Simulation summary

CCSD(T)//ωB97X-D3(BJ) run on gaseous NiMe2, name: dimethylnickel (remark: not checked against measurements) finished: VDE (anion) = 1.77 eV
CCSD(T)//ωB97X-D3(BJ) run on gaseous HI, name: hydrogen iodide (remark: not checked against measurements; spin-contaminated) finished: anion vertical detachment energy (anion consists of loosely bound fragments) = 1.93 eV
CCSD(T)//ωB97X-D3(BJ) run on gaseous MnI(CO), name: carbonyliodomanganese (remark: not checked against measurements; spin-contaminated; probably a little low, as the bonds to iodine come out too short) finished: VDE (anion) = 1.60 eV
ωB97M-V//ωB97X-D3(BJ) run on gaseous Cu(acac)(CNMe), name: (acetylacetonato)(methyl isocyanide)copper (remark: not checked against measurements; the ion is at best metastable) finished: VDE (anion) = 0.81 eV
ωB97M-V//ωB97X-D3(BJ) run on gaseous RuO4, name: ruthenium tetroxide (remark: not checked against measurements; unsure, as CCSD(T) disagrees; the double hybrid and the other functionals disagree) finished: VDE (anion) = 3.53 eV
r2SCAN-D4//ωB97X-D3(BJ) run on gaseous ZrI2, name: zirconium diiodide (remark: not checked against measurements; a ground state's spin is unsure; probably a little low, as the bonds to iodine come out too short) finished: VDE (anion) = 1.49 eV
ωB97M-V//ωB97X-D3(BJ) run on gaseous GaF3(SMe2), name: (dimethyl sulfide)trifluorogallium (remark: not checked against measurements; spin-contaminated) finished: anion vertical detachment energy (anion consists of loosely bound fragments) = 4.93 eV
PBE0-D3(BJ)//ωB97X-D3(BJ) run on gaseous Os(OH)2, name: dihydroxoosmium (remark: not checked against measurements) finished: VDE (anion) = 2.03 eV